{"compound": "gaseous GeMe3(OSiH3)", "system": "name: trimethyl(siloxy)germane", "method": "binary-encounter-Bethe (BEB) theory on Hartree-Fock orbitals with an ωB97M-V threshold", "remark": "not checked against measurements", "electron-impact ionization rate coefficient (Maxwellian electrons, kT = 2 eV) [m³/s]": 2.7e-16, "electron-impact ionization rate coefficient (Maxwellian electrons, kT = 3 eV) [m³/s]": 2.6e-15, "electron-impact ionization rate coefficient (Maxwellian electrons, kT = 5 eV) [m³/s]": 1.9e-14, "electron-impact ionization rate coefficient (Maxwellian electrons, kT = 10 eV) [m³/s]": 1.1e-13}